Simulation summary

subsurface interstitial O under the stepped Ir(211) surface, the most weakly bound atom of an adsorbed layer of 5.5 O atoms/nm² (4 per cell), with the others left on the surface, most stable site 2.15 to 4.3 Å deep; RPBE on rescaled rev-vdW-DF2 geometries (remark: the same calculation in rev-vdW-DF2 missed its lab check on pure metals); energy relative to O on the surface: 3.43 eV